DFT results

Crystal	System	Theory	Remark	Result
aqueous Si(OH)3-CH2CH2SiH3 + F⁻ reaction (Si-C cleavage, SiC or SiCO cluster model)	1 M etchant, 3 more waters treated explicitly, associative channel	ωB97M-V/SMD//B3LYP-D4	this method missed its lab check	ΔGRC relative to isolated reactants (T = 25 °C) 14.8 kJ mol⁻¹; ΔG_TS1 relative to the sum of the isolated reactants (Si–F bond making, T = 25 °C) 52.7 kJ mol⁻¹; ΔG(separated reactants → intermediate adduct) at 25 °C 38.5 kJ mol⁻¹; ΔG of TS2 vs. separated reactants (Si–C cleavage + H transfer, 25 °C) 166.2 kJ mol⁻¹; Gibbs free energy of the product complex relative to the separated reactants at 25 °C -61.8 kJ mol⁻¹
the aqueous cleavage of the Si-Si bond of SiH2-Si on an edge of a ten-atom cage cut from silicon and capped with H, as on a (100) face (a cluster model of silicon) by water	3 further explicit waters, in pure water, direct path with no adduct	LC-ωPBE-D3(BJ)/SMD//B3LYP-D4	this method missed its lab check	ΔGRC relative to isolated reactants (T = 25 °C) 18.7 kJ mol⁻¹; G_rel of the intermediate after bond scission and attachment of a new group to the center (25 °C, reference: separated reactants) 120.8 kJ mol⁻¹; ΔG(TS2, 2 H transfers) vs. separated reactants at 25 °C 117.2 kJ mol⁻¹; Gibbs free energy of the product complex relative to the separated reactants at 25 °C -12.3 kJ mol⁻¹
aqueous cleavage of the Sn-O bond of Sn(CH3)(OH)2-OSn(OH)2CH3 (a cluster model of a tin-oxo resist) by HF with H3O⁺	reactants plus 3 explicit H2O, preformed etchant complex conc. 1 M, incoming group attaches to the metal first	PBE0-D3(BJ)/SMD//B3LYP-D4	this method missed its lab check; includes the metal's uptake of water; the metal may hold too few waters; forms with a further bridge, which can be much lower, were left out	ΔGRC relative to isolated reactants (T = 25 °C) -47.6 kJ mol⁻¹; ΔG_TS1 relative to the sum of the isolated reactants (Sn–F bond making, T = 25 °C) -18.0 kJ mol⁻¹; Gibbs free energy of the intermediate (bond intact, new non-water ligand on the metal) relative to the separated reactants at 25 °C -72.0 kJ mol⁻¹; Gibbs free energy of TS2 (Sn–O bond cleavage) relative to the separated reactants at 25 °C -32.9 kJ mol⁻¹; Gibbs free energy of the product complex relative to the separated reactants at 25 °C -52.7 kJ mol⁻¹
aqueous-phase scission of the silicon–oxygen bond in Si(OH)3-OSiF3 (a molecular model for SiO2) by the HF2⁻ ion	1 M etchant, 3 more waters treated explicitly, associative channel	LC-ωPBE-D3(BJ)/SMD//B3LYP-D4	this method missed its lab check	ΔGRC relative to isolated reactants (T = 25 °C) 7.6 kJ mol⁻¹; ΔG_TS1 relative to the sum of the isolated reactants (Si–F bond making, T = 25 °C) 35.1 kJ mol⁻¹; ΔG(separated reactants → intermediate adduct) at 25 °C 8.6 kJ mol⁻¹; Gibbs free energy of TS2 (Si–O bond cleavage with H transfer) relative to the separated reactants at 25 °C 37.0 kJ mol⁻¹; Gibbs free energy of the product complex relative to the separated reactants at 25 °C 9.9 kJ mol⁻¹